First-principles data

We ran r2SCAN+U on MoSi₂O₆ [C2/c, #15] and found that its electron effective mass is 9.80 m₀. We ran r²SCAN on Y₈CSe₃S₃ [R3̄m, #166] and found that its shear modulus G is 52.4 GPa, its elastic modulus is 130 GPa, its Poisson's coefficient ν is 0.24, its ρ is 5.03 g/cm³, its bulk modulus (K) is 81.6 GPa and its universal anisotropy factor A_U is 0.60. When LaAg₂GaSn [P4/nmm, #129] is calculated with r²SCAN, the theoretical band gap including spin-orbit coupling is 0.00 eV. When EuAg₄Sb₂ [R3̄m, #166] is calculated with r²SCAN, the electric field gradient V_zz at Eu is -0.85 ×10²¹ V/m², the asymmetry parameter η of the Eu EFG tensor is 0.00, the Eu quadrupolar coupling constant C_Q (absolute value) is 18.6 MHz, the highest nuclear quadrupole resonance frequency of europium is 5.58 MHz, the electric field gradient V_zz at Sb is 4.39 ×10²¹ V/m² and the asymmetry parameter η of the Sb EFG tensor is 0.00. We ran r²SCAN on Pd₁₂Ag₆Se [R3̄, #148] and found that its DOS(E_F) is 0.78 per eV per atom. When SrCu₂Sn₂ [C2/m, #12] is calculated with r²SCAN, the lightness (L*) is 75, the CIELAB a* (+ red, − green) is 0.00, the b* value is 1 and the chroma (C*_ab) is 1. We ran r²SCAN on K2SO3 [P-3m1] and found that its shear modulus G is 11.7 GPa, its elastic modulus is 31.5 GPa, its Poisson's coefficient ν is 0.34, its ρ is 2.47 g/cm³, its bulk modulus (K) is 32.7 GPa and its universal anisotropy factor A_U is 1.4. We ran r²SCAN on NaMgH3 [Pnma] and found that its NN Mg–H separation is 1.95 Å and its NN Na–H separation is 2.29 Å. When Pa₃B₂C₄ [Immm, #71] is calculated with r²SCAN, the density of states at the Fermi level with spin-orbit coupling is 0.42 per eV per atom. When NaLaHgF₆ [P3, #143] is calculated with r²SCAN, the average Bader volume of Na is 8.5 Å³, the average Bader volume of La is 16.7 Å³, the average Bader volume of Hg is 16.4 Å³ and the average Bader volume of F is 13.3 Å³. When Co₂Ni₃ [I4/mmm, #139] is calculated with r²SCAN, the formation energy per atom is 0.0 eV atom⁻¹. When BaIr₂BAs [I4mm, #107] is calculated with r²SCAN (remark: metallic, and in good metals electrons carry most of the heat), the electronic thermal conductivity at 300 K from the Wiedemann–Franz law (PBEsol) is 19 W/(m·K), the ratio of bulk modulus to shear modulus is 1.69, the longitudinal sound velocity is 4.19 km/s, the shear sound velocity is 2.41 km/s, the average elastic wave velocity v_m is 2.67 km/s, the Debye temperature T_D is 296 K and the κ_min is 0.69 W/(m·K). We ran r²SCAN on orthorhombic dicalcium silicide [Pnma, #62] and found that its bulk modulus B_0 is 39 GPa. We ran r2SCAN+U on Na₂Cu₅Si₄O₁₄ [P1̄, #2] and found that its average Bader volume of Na is 8.0 Å³, its average Bader volume of Cu is 11.6 Å³, its average Bader volume of Si is 2.8 Å³ and its average Bader volume of O is 15.0 Å³. When cubic yttrium oxyfluoride [F4̄3m, #216] is calculated with r²SCAN, the E(VB) − E(VB−1) is 0.00 eV. When Zr₃Ga₂ [P4/mbm, #127] is calculated with r²SCAN, the Bader partial charge averaged over Zr sites is 1.04 e and the Bader partial charge averaged over Ga sites is -1.56 e. When Ca2Ir4AlGe3 [P-4m2] is calculated with r²SCAN, the 5d orbital population per Ir atom (occupied states) is 8.3, the barycentre of the filled part of the Ir 5d band referenced to the Fermi energy is -3.00 eV, the 3p orbital population per Al atom (occupied states) is 2.1, the barycentre of the filled part of the Al 3p band referenced to the Fermi energy is -4.10 eV, the 4s orbital population per Ge atom (occupied states) is 1.4 and the barycentre of the filled part of the Ge 4s band referenced to the Fermi energy is -9.65 eV. When Ba₂ScSnSe₅ [Cmc2₁, #36] is calculated with r2SCAN+rVV10, the Bader partial charge averaged over Ba sites is 1.45 e, the Bader partial charge averaged over Sc sites is 1.81 e, the Bader partial charge averaged over Sn sites is 1.00 e and the Bader partial charge averaged over Se sites is -1.14 e. We ran r2SCAN+rVV10 on BaRhGe [P4/nmm, #129] and found that its bulk modulus B_0 is 32 GPa. When Fe4Si [I4/m] is calculated with r²SCAN, the theoretical bandgap energy is 0.0 eV. We ran r2SCAN+rVV10 on C₆H₁₃Cl₃CoN₂ [P2₁, #4] and found that its net magnetization is 0.1 μB/atom. We ran r2SCAN+rVV10 on Cs₂Sn₂Te₂Se [C2/m, #12] and found that its NN Sn–Se separation is 2.69 Å, its NN Sn–Te separation is 2.93 Å and its NN Cs–Se separation is 3.63 Å. We ran r2SCAN+rVV10 on C₈H₁₁N₅O₃ [P1̄, #2] and found that its 2p orbital population per N atom (occupied states) is 3.6 and its N 2p-band center vs. VBM (occupied states) is -5.39 eV. We ran r2SCAN+U on CsV₂P₅O₁₆ [Pc, #7] and found that its effective density of states at the valence band edge at 300 K is 5.6e+20 cm^-3, its energy separation to the next valence band of the same spin is 0.00 eV and its magnitude of the VBM offset between spin channels is 1.76 eV. We ran r²SCAN on Sc4Pd2CuZn [R-3m] and found that its shear modulus G is 39.3 GPa, its elastic modulus is 105 GPa, its Poisson's coefficient ν is 0.33, its ρ is 6.08 g/cm³, its bulk modulus (K) is 105 GPa and its universal anisotropy factor A_U is 0.13. We ran r²SCAN on Ta₂FeB₂ [Cmmm, #65] and found that its mean imaginary part of the interband dielectric function from 800 to 2500 nm is 44. When Ce₂MgPd₃Si₄ [P4̄m2, #115] is calculated with r²SCAN, the theoretical bandgap energy is 0.0 eV. We ran r²SCAN on Cu3Ag [C2/c] and found that its mean imaginary part of the interband dielectric function from 800 to 2500 nm is 3.0. We ran r²SCAN on Sc₂CrCo₃ [P6₃/mmc, #194] and found that its stiffness coefficient c11 is 215 GPa, its stiffness coefficient c12 is 110 GPa, its stiffness coefficient c13 is 58.7 GPa, its stiffness coefficient c33 is 148 GPa and its stiffness coefficient c44 is 14.2 GPa. We ran r²SCAN on Sr₂Rh₄AuSn₃ [P4̄m2, #115] and found that its NN Rh–Sn separation is 2.60 Å, its NN Rh–Au separation is 2.68 Å and its NN Sr–Rh separation is 3.39 Å. We ran r2SCAN+rVV10 on VTeSe4 [P-1] and found that its 4p orbital population per Se atom (occupied states) is 4.2 and its barycentre of the filled part of the Se 4p band referenced to the Fermi energy is -3.52 eV. We ran r²SCAN on Ca₂IrH₅ [I4mm, #107] and found that its volume per atom is 12 Å³ per atom.